Simulation summary

| Compound | Symmetry | Case | Functional | Remark | Result |
|---|---|---|---|---|---|
| monoclinic hafnium oxide | - | pair made of substitutional Nb on the Hf site and a N interstitial, charge +2, atom: N with 2 O at 1.44 to 1.49 Å, 1 Nb at 2.07 Å and 1 Hf at 2.60 Å, part of the defect | HSE06 ΔSCF on r²SCAN geometries | such values missed their lab check | N 1s core-level binding energy shift relative to substitutional N on the O site in charge state -1 6.42 eV |
| the reaction AlH3(N(CH3)3)* → AlH2(N(CH3)3)* + H* on Al/Ir-terminated IrAl(110) precovered with 9.8 F per nm² | - | 1.02 nm² cell | r²SCAN+rVV10//rev-vdW-DF2 | the same calculation in rev-vdW-DF2 missed its lab check on clean surfaces' barriers; the layer has a lower arrangement that the search missed; the surface itself rearranges; counts from the reactant's rearranged layer; the top may be too high, as its layer is in a higher form than the reactant's; the search may have missed a lower arrangement of the layer; may include a further rebuilding of the surface; the clean surface's value is doubtful | change in transition-state energy from the clean surface, with both energies relative to the gas -0.93 eV |
| cubic Y2O3 | Ia-3 | Hf on Y's site next to interstitial O, charge 0, spin 1/2, on the Y site with 6 O at a mean 2.28 Å, about C1 symmetry, nucleus: O with 1 Hf at 2.14 Å and 3 Y at 2.22 to 2.34 Å, 2.51 Å from the atom with the most spin | r²SCAN on HSE06 geometries | this charge is never the stable one | e²qQ/h for ¹⁷O -1.83 MHz; integrated spin magnetization in the atom's Voronoi volume 0.023 electrons |
| adsorbate-free Cu(111) | - | one impact of a neutral 50 eV Ar atom, θi = 55° from the normal, impact parameters b1 = 1.03 Å and b2 = 1.82 Å (both top-layer Cu), Ts = 0 K | r²SCAN molecular dynamics | one trajectory, not a mean | kinetic energy of all atoms neither sputtered nor reflected at the end of the run (206 fs) 3.80 eV; change in potential energy ΔU at the end of the trajectory, t = 206 fs 2.98 eV; E_diss (damping into the surrounding solid, end of the 206 fs run) 6.78 eV |